With MACE-MPA-0 (machine-learned potential), we obtain for a neutral vacant Ge site in C54 titanium digermanide (36-atom supercell, Ge-rich conditions) a formation energy E_f of 1.4 eV.
Calculations on a neutral vacant Hf site (site 1 of 2) in ordered HfGe₀.₅Si₀.₅O₄ [I-4] (24-atom supercell, elemental reference states) with PBE yield a formation energy E_f of 16.4 eV.
Calculations on a neutral vacant O site (3-fold site) in K₃NbO₈ [I-42m] (24-atom supercell, elemental reference states) with r2SCAN yield a formation energy E_f of -0.1 eV.
Calculations on a neutral P self-interstitial in ordered GaP₀.₅As₀.₅ [R3m] (32-atom supercell, elemental reference states) with PBE (remark: doubtful: it includes the strain energy of another functional's geometry) yield a formation energy E_f of 4.1 eV.